PBEsol on HSE06 geometries gives the beryllium–indium complex (Be_Ga–In_Ga) in monoclinic Ga2O3 (charge +1, spin 1, on the Ga site with 4 O at a mean 1.84 Å and the Ga site with 6 O at a mean 2.00 Å, about C1 symmetry, nucleus: In with 6 O at 2.06 to 2.26 Å, part of the defect, 2.26 Å from the atom with the most spin) a ¹¹⁵In nuclear quadrupole coupling constant of 192 MHz and a spin-up minus spin-down electron count in the atom's Voronoi cell of -0.001 electrons. PBE0-D3(BJ)//ωB97X-D3(BJ) predicts that the protonolysis reaction SiHCl3(g) + CH3CH2OH(g) → SiHCl2OCH2CH3(g) + HCl(g) (remark: the same calculation in ωB97M-V missed its lab check on activation energies; part of the path wasn't followed, so the barrier may be higher) has a 298 K activation enthalpy for the singlet channel measured from the separated-reactant asymptote of 37.2 kJ mol⁻¹. r2SCAN meta-GGA gives a Zn atom (bonded to 3 O; to 4 O without the defect; 2.17 Å from the defect) at an O vacancy holding one H (charge +1; as H on metal; the missing O was bonded to 1 Ga and 3 Zn; nearest metals Zn at 1.8 Å, Zn at 1.8 Å, Zn at 2.2 Å, Ga at 2.7 Å and Zn at 3.3 Å) in amorphous 1:1:2 indium-gallium-zinc oxide (remark: not checked against measurements; a learned potential made the glass; without the cell's charged background, about 0.2 eV higher per unit of positive charge; with the core hole its sign may differ) an initial-state contribution to the Zn 1s binding energy shift from the average over Zn atoms in the defect-free film of 0.83 eV and an initial-state chemical shift of the Zn 1s XPS binding energy from the same atom's defect-free value of 0.73 eV. r2SCAN ΔSCF on r2SCAN+rVV10 geometries gives a C atom (bonded to H and 2 C, and to W of the surface; C-C 1.48 to 1.49 Å, C-surface W 2.22 Å) of intact adsorbed Mo(C6H6)2 on adsorbate-free W(110) (coverage 0.88 per nm²) (remark: not checked against measurements; partly dissociated, with a bond stretched by over 18%) a core-level C 1s binding-energy shift (relative to C bonded to H, 2 C and Mo in gaseous Mo(C6H6)2, after adding the adsorbate-free surface's work function) of -1.43 eV, an initial-state part of the C 1s shift (relative to C bonded to H, 2 C and Mo in gaseous Mo(C6H6)2, after adding the adsorbate-free surface's work function) of 0.94 eV and a final-state (screening) part of the C 1s shift (relative to C bonded to H, 2 C and Mo in gaseous Mo(C6H6)2, after adding the adsorbate-free surface's work function) of -2.37 eV.